r2SCAN+rVV10 gives SiH(NMe2)3 adsorbed on fluorinated α-Al2O3(0001), with 15.3 bridging F per nm² (coverage 0.73 per nm², intact) a net Bader charge on the adsorbate of 0.03 e and a vacuum level shift on adsorption of 0.15 eV. rev-vdW-DF2 predicts that subsurface interstitial N under the ferromagnetic Co(0001) surface (N areal density 2.1 nm⁻², energetically preferred site between 2.15 and 4.3 Å deep) has a vibrational frequency of N in the fixed host (lowest of three modes) of 572 cm⁻¹, a vibrational frequency of N in the fixed host (middle of three modes) of 574 cm⁻¹ and a vibrational frequency of N in the fixed host (highest of three modes) of 576 cm⁻¹. r2SCAN predicts that an ordered alloy with Sc on 1 of 2 Al sites in AlN [P63mc] (wurtzite structure, neutral AlScN2 cell of symmetry P3m1, Sc fills whole (0001) planes, in shear on (10-10) along [-12-10], other stresses relaxed) has a true shear stress (at 1.4% shear strain) of 1.10 GPa, a true shear stress (at 3.5% shear strain) of 2.72 GPa, a true shear stress (at 7% shear strain) of 5.14 GPa, a true shear stress (at 10.5% shear strain) of 6.99 GPa, a true shear stress (at 14% shear strain) of 8.11 GPa and a true shear stress (at 16.5% shear strain) of 8.36 GPa. RPBE//rev-vdW-DF2 predicts that the reaction Ti(CH3CH(CH2)CH3)(N(CH3)2)2Cl* → Ti(CH3C(CH2)CH3)(N(CH3)2)2Cl* + H* on Al-terminated Al3Ti(110) (remark: further bonds break past the saddle) has an activation barrier from the adsorbed reactant of 1.11 eV. transition-state theory on optB88-vdW//r2SCAN+rVV10 gives MoO2Cl2 adsorbed on a full inhibitor layer of aniline (bound by aniline + OH* → C6H6N* + H2O; 4.2 per nm²), less one molecule per cell, on a-HfO2 with a surface OH coverage of 6.7 per nm² (1.19 nm² supercell, gas pressure 10 Pa) (remark: not checked against measurements; one patch of a glass that a learned potential made; the adsorbed precursor has a lower state, perhaps behind a barrier; with estimated vibrations) a log10 of the equilibrium fractional coverage by the intact molecule, ignoring reactions (400 °C) of -5.7. r2SCAN+rVV10 predicts that a free-standing (001) film of 6 cation layers cut from polar orthorhombic (Pca21) Hf0.5Zr0.5O2 (polar axis c, Hf and Zr in alternate planes, 1×2 cell, with 2 × (OH⁻ added on the positive face and H⁺ added on the negative face), doped with 2 Gd for Hf and 1 O vacancy per 53 Å² cell, dopants in the outermost cation layer at the polarization's negative face) (remark: not checked against measurements) has a solution energy (taking up bixbyite Gd2O3 and giving off monoclinic HfO2) of -0.462 eV per Gd. HISS gives a germanium dopant on a nitrogen site in wurtzite GaN [P63mc] (overall spin moment 2 μB when the defect charge is +1, 1 μB when it is 0) a mass-weighted displacement ΔQ between the charge states (+1/0) of 1.68 amu^½ Å and a largest displacement of an atom between the charge states (+1/0) of 0.09 Å. rev-vdW-DF2 gives splitting of chemisorbed SiH2N(CH3)2 into adsorbed SiHN(CH3)2 and a hydrogen adatom on Si-terminated C54-type TiSi2(111) a Si-H distance in the transition state (breaking bond) of 2.02 Å, a magnitude of the transition state's imaginary frequency (rigid slab) of 640 cm-1, a net Bader charge on the adsorbate in the transition state of -0.60 e and a zero-point correction to the forward barrier of -0.10 eV. r2SCAN+rVV10 predicts that HI on the bare (010) surface of orthorhombic NiSi (Pnma, b the shortest lattice parameter) (molecular adsorption, coverage 0.89 nm⁻²) (remark: the thin slab distorts; at best metastable, as a reacted form is lower in r2SCAN+rVV10) has a deformation energy of the surface of 0.07 eV, a deformation energy of the adsorbate of 0.01 eV, an interaction energy of the deformed adsorbate and surface of -0.70 eV, a nonlocal dispersion term of the adsorption energy of -0.21 eV, a zero-point energy change on adsorption of 0.03 eV and a highest harmonic wavenumber of the adsorbate of 2141 cm-1. rev-vdW-DF2//r2SCAN+rVV10 gives the reaction Mo(CO)6 → Mo(CO)5* + CO* at a full inhibitor layer of 2,2,6,6-tetramethyl-3,5-heptanedione (enol) (bound by Hthd → C11H19O2* + ½ H2; 1.3 per nm²), less one molecule per cell, on clean (110) facet of Mo (lateral cell area: 1.54 nm²) (remark: not checked against measurements) a reaction energy (from the separated reactants to the adsorbed products) of -5.21 eV. harmonic transition-state theory on rev-vdW-DF2 gives the reaction Mo(NH2)Cl* → Mo(HCl)(NH)* on Mo/N-terminated β-Mo2N(001) (remark: this method missed its lab check on barriers) a log10 of the backward rate constant in s⁻¹ (300 °C) of 12.0. LAK on r2SCAN geometries gives an O atom (bonded to 3 In and 1 Zn; 3.02 Å from the defect) at an O vacancy holding one H (charge +1; as H on metal; the missing O was bonded to 1 In, 1 Ga and 1 Zn; nearest metals In at 2.0 Å, Zn at 2.0 Å, Ga at 3.4 Å, In at 3.6 Å and Zn at 4.1 Å) in amorphous InGaZnO4 of low density (4.75 g/cm³) (remark: such values missed their lab check; a learned potential made the glass) a quadrupole coupling C_Q of ¹⁷O of 2.17 MHz. r2SCAN gives a zinc dopant on an yttrium site in cubic Y2O3 [Ia-3] (24d site, 6-fold O coordination, mean distance 2.28 Å) a Bader charge of the Zn atom (defect charge +2) of 1.31 e, a Bader charge of the Zn atom (defect charge -1) of 1.32 e and a Bader charge of the Zn atom (defect charge -3) of 0.16 e. HSE06-D3(BJ)//r2SCAN+rVV10 gives the reaction SiH3CH3(g) → SiH2CH3* + H* (dissociative adsorption; SiH2CH3 goes to the P atom and H to the Si atom) at the two atoms of one dimer (bare Si and bare P) on adsorbate-free Si(001)-(2×1) (2.36 nm² slab cell) (remark: r2SCAN+rVV10 missed its lab check on barriers; its electronic state is in doubt) an activation barrier (from the adsorbed state) of 0.23 eV, a transition-state energy (relative to the separated reactants) of -0.10 eV, a reverse barrier of 1.71 eV and an overall barrier (largest rise from any state to a later one) of 0.23 eV. B2GP-PLYP-D3(BJ)//ωB97X-D3(BJ) predicts that the gas-phase dissociative ionization e⁻ + RhF2Cl → RhF2⁺ + Cl + 2 e⁻ (remark: not checked against measurements) has a thermochemical threshold energy at 0 K of 12.74 eV. LAK on r2SCAN geometries gives an O atom (bonded to 3 In; 3.66 Å from the defect) at an O vacancy holding two H (charge 0; as two H on metals; the missing O was bonded to 2 In and 2 Zn; nearest metals In at 2.1 Å, Zn at 2.2 Å, Zn at 2.3 Å, In at 2.3 Å and Zn at 3.3 Å) in amorphous oxide of In and Zn in the atomic ratio 2:1 (remark: such values missed their lab check; a learned potential made the glass) a quadrupole coupling C_Q of ¹⁷O of 3.66 MHz.